Calculated properties

Li4CoSn2S7 (C2)
functional: HSE06 hybrid DFT
density: 3.014 g/cm³
mean distance to the nearest neighbour: 2.367 Å
lattice constant a: 12.64 Å
lattice constant b: 5.579 Å
lattice constant c: 8.632 Å
β of the conventional cell: 97.02 °

La2Ni3MnGa4 (No. 115)
functional: r2SCAN meta-GGA
density: 7.271 g/cm³
mean distance to the nearest neighbour: 2.614 Å
lattice constant a: 4.193 Å
lattice constant c: 10.23 Å
mean distance from the Ga site to its first shell of neighbours: 2.482 Å

Mn3Pd5 (No. 123), spins antiparallel between neighbouring (110) planes
functional: r2SCAN meta-GGA
density: 9.768 g/cm³
mean distance to the nearest neighbour: 2.669 Å

Li3BiO4 (P2/c)
functional: HSE06 hybrid DFT
density: 5.995 g/cm³
mean distance to the nearest neighbour: 2.065 Å
lattice constant a: 5.172 Å
lattice constant b: 6.278 Å
lattice constant c: 5.256 Å
β of the conventional cell: 107.5 °

Sc6AsP4Bi (No. 12)
functional: r2SCAN meta-GGA
density: 4.586 g/cm³
mean distance to the nearest neighbour: 2.648 Å
lattice constant a: 6.708 Å
lattice constant b: 11.62 Å
lattice constant c: 6.695 Å
β of the conventional cell: 110.0 °

SnF4 (C2/c)
functional: HSE06+D3
density: 5.760 g/cm³
lattice constant b: 4.893 Å
lattice constant c: 6.901 Å
β of the conventional cell: 94.07 °
measured: SnF4 (tetragonal, I4/mmm): density 4.78 g/cm³

LaNiAs (P63/mmc)
functional: DFT (PBEsol)
density: 7.587 g/cm³
mean distance to the nearest neighbour: 2.629 Å
lattice constant a: 4.122 Å
lattice constant c: 8.106 Å
mean distance from the As site to its 3 nearest neighbours: 2.380 Å

Rb5LiSbAs (R3m)
functional: HSE06 hybrid DFT
density: 3.298 g/cm³
mean distance to the nearest neighbour: 3.247 Å
lattice constant a: 6.133 Å
lattice constant c: 29.26 Å
mean distance from the Rb site to its first shell of neighbours: 3.943 Å